Computed values

## AgTi2NbTe6 (space group C2/m)
r2SCAN meta-GGA results
remark: the magnetic order is undecided
net spin moment: 0.20 Bohr magnetons per atom

## SrBr2(001) with a KF(100) overlayer
r2SCAN+rVV10 results
interface separation energy: 0.361 J m⁻²
minimum atom–atom distance between film and substrate: 2.34 Å
interface dipole barrier: -1.84 eV

## SrWO4(001)/Sb2S3(100) junction
r2SCAN+rVV10 with HSE06 band edges results
valence band offset E_v(SrWO4) − E_v(Sb2S3): -2.42 eV
conduction band offset E_c(SrWO4) − E_c(Sb2S3): 1.75 eV

## CaO(100) with a SrTl(110) overlayer
r2SCAN+rVV10 results
remark: this method failed a lab check: work of separation
interface separation energy: 0.600 J m⁻²

## BaSnF6(11-20) with a Nb2C(100) overlayer, fit 2
r2SCAN+rVV10 results
remark: this method failed a lab check: work of separation
interface separation energy: 2.70 J m⁻²

## R-3 ZnPdF6(0001) on R-3 CaPtF6(01-12)
r2SCAN+rVV10 with HSE06 band edges results
valence band offset E_v(ZnPdF6) − E_v(CaPtF6): -1.98 eV
conduction band offset E_c(ZnPdF6) − E_c(CaPtF6): -2.72 eV

## hexagonal GaN(0001)A with a Sm(0001) overlayer
r2SCAN+rVV10 results
remark: this method failed a lab check: work of separation
interface separation energy: 3.48 J m⁻²

## cubic ZnS(110) with a TiIr3(110) overlayer
r2SCAN+rVV10 results
minimum atom–atom distance between film and substrate: 2.24 Å
interface dipole barrier: -0.0465 eV